r2SCAN on r2SCAN+rVV10 geometries run on clean W(110), reacted Mo(NMe2)4 (split into C8H22MoN4 (on W) and 2 × H (on W)), coverage 0.88 per nm² (remark: other products may be lower) finished: work function with the adsorbate = 3.58 eV
r2SCAN on r2SCAN+rVV10 geometries run on bare RuAl(110), reacted NO (split into N (on Al and Ru) and O (on Al and Ru)), coverage 1.00 per nm² (remark: other products may be lower) finished: work function with the adsorbate = 4.98 eV